When rutile HfO2 (P42/mnm) (+1.6% biaxial strain in the (001) plane) is calculated with DFT (PBEsol), the hole effective mass mh* harmonically averaged over directions is 2.116 mₑ, the strain energy Es is 7.049 meV atom⁻¹ and the average in-plane normal stress (+ tensile, − compressive) is 5.897 GPa.